Simulation summary

amorphous In-Zn oxide (In:Zn = 2:1), In atom (bonded to 6 O; 2.94 Å from the defect) at two interstitial H from a split H2 (charge 0; as one H on metal and a hydroxyl; the metals nearest to either H are Zn at 1.7 Å, In at 2.1 Å, In at 2.6 Å, In at 2.8 Å and In at 2.9 Å); HSE06 on r2SCAN geometries (remark: such values missed their lab check, which had only other elements; a learned potential made the glass); C_Q(¹¹⁵In): -333 MHz
a-In-Zn-O (cation ratio In:Zn = 5:1), In atom (bonded to 5 O at 2.02 to 2.22 Å), defect-free, melt-quenched sample 7; r2SCAN with semicore states (remark: such values missed their lab check, which had only other elements; a learned potential made the glass); C_Q(¹¹⁵In): 270 MHz
In-Ga-Zn oxide (amorphous, 10:1:1 metal atomic ratio), In atom (bonded to 6 O at 2.12 to 2.23 Å), defect-free, melt-quenched sample 5; r2SCAN with semicore states (remark: such values missed their lab check, which had only other elements; a learned potential made the glass); C_Q(¹¹⁵In): 121 MHz
amorphous In-Ga-Zn oxide (In:Ga:Zn = 3:1:1), In atom (bonded to 4 O; 2.95 Å from the defect) at interstitial H (charge -1; as H on metal; nearest metals In at 1.9 Å, In at 2.2 Å, Ga at 2.8 Å, Zn at 2.9 Å and In at 2.9 Å); HSE06 on r2SCAN geometries (remark: such values missed their lab check, which had only other elements; a learned potential made the glass; usually not the lowest form at this charge); C_Q(¹¹⁵In): 217 MHz
In-Ga-Zn oxide (amorphous, 3:2:1 metal atomic ratio), In atom (bonded to 6 O; 2.58 Å from the defect) at interstitial H (charge +1; as a hydroxyl; nearest metals In at 2.6 Å, In at 2.6 Å, Ga at 2.6 Å, Ga at 2.7 Å and In at 3.0 Å); DFT (r2SCAN) (remark: such values missed their lab check, which had only other elements; a learned potential made the glass); C_Q(¹¹⁵In): -211 MHz; quadrupolar asymmetry: 0.11
amorphous In-Ga oxide (In:Ga = 2:1), In atom (bonded to 5 O; 3.21 Å from the defect) at an O vacancy holding two H (charge +2; as one H on metal and a hydroxyl; the missing O was bonded to 1 In and 2 Ga; nearest metals Ga at 1.8 Å, Ga at 2.0 Å, In at 2.6 Å, In at 3.3 Å and In at 3.3 Å); DFT (r2SCAN) (remark: such values missed their lab check, which had only other elements; a learned potential made the glass; includes a lasting rearrangement of the glass); C_Q(¹¹⁵In): 151 MHz; quadrupolar asymmetry: 0.05
amorphous In-Ga oxide (In:Ga = 3:1), In atom (bonded to 6 O; 2.73 Å from the defect) at an O vacancy holding two H (charge +2; as one H on metal and a hydroxyl; the missing O was bonded to 3 In and 1 Ga; nearest metals In at 2.1 Å, Ga at 2.2 Å, In at 2.2 Å, In at 2.5 Å and In at 3.4 Å); LAK on r2SCAN geometries (remark: such values missed their lab check, which had only other elements; a learned potential made the glass; the sign means little, as η is near 1); C_Q(¹¹⁵In): 190 MHz
InGaZnO4 (amorphous), In atom (bonded to 6 O; 3.74 Å from the defect) at an O vacancy holding one H (charge -1; as H on metal; the missing O was bonded to 3 In and 1 Zn; nearest metals In at 2.1 Å, In at 2.1 Å, In at 2.4 Å, Zn at 2.4 Å and Zn at 3.0 Å); LAK on r2SCAN geometries (remark: such values missed their lab check, which had only other elements; a learned potential made the glass; it may ionize in a larger cell; metals trap two of the electrons, and in HSE06 such forms are almost never as stable as charge +1); C_Q(¹¹⁵In): -195 MHz
In2O3 (amorphous), In atom (bonded to 6 O at 2.05 to 2.46 Å), defect-free, melt-quenched sample 7; LAK on r2SCAN geometries (remark: such values missed their lab check, which had only other elements; a learned potential made the glass; the sign means little, as η is near 1); C_Q(¹¹⁵In): 113 MHz